Computed values

aluminum thiophosphate (AlPS4) (space group P-42c), +2% biaxial strain in the (001) plane / HSE06@PBE / calculated E_g 3.54 eV
SiGe (space group Amm2) / DFT-PBE / electron band mass 0.14 m_0
hexagonal hafnium diboride, +0.8% uniaxial strain along [0001] / LDA (VWN) / electronic density of states near the Fermi level (within about 0.2 eV) 0.101 states/eV per atom
MgP2TiS6, ultrathin sheet / DFT (r2SCAN) (remark: not the ground state) / magnetic moment per atom 0.20 μ_B/atom
PdNiP (space group P-62m) / DFT-PBE / cell volume per atom 12.9 Å³/atom
Cd3HgZn2S6 (space group Cm) / DFT (r2SCAN) / formation energy from the elements -0.73 eV/atom
rutile iridium oxide, -3% uniaxial strain along [001] / DFT-PBEsol / average transverse strain 1.150 %
Ca2VN3 (space group C2/c), +2.25% biaxial strain in the (001) plane / DFT-PBEsol (remark: without LO-TO splitting) / highest phonon wavenumber at q = 0 (without LO–TO splitting) 914 cm^-1